We ran DFT-r2SCAN on Sr3O2(SO4) (space group P21/c, no. 14) and found that its ΔE_f is -2.6 eV atom⁻¹.

When YCoZn4 (space group P-6m2, no. 187) is calculated with DFT-r2SCAN, the ΔE_f is -0.3 eV atom⁻¹.

We ran DFT-r2SCAN on Ti3Fe3N (space group Fd-3m, no. 227) and found that its ΔE_f is -0.7 eV atom⁻¹.

We ran r²SCAN+rVV10 on Ag4Se (space group P4/nmm, no. 129) and found that its ΔE_f is -0.1 eV atom⁻¹.